Calculated properties

Within HSEsol, Cu1 Sc1 Y1 [I4mm, no. 107] (at the lattice parameters of YScAg) is found to have a magnetic moment of 0.07 μB per atom.

Al5 As1 Bi2 P2 [I-4m2, no. 119] was studied in HSE06, where its ΔE_f equals -0.35 eV per atom.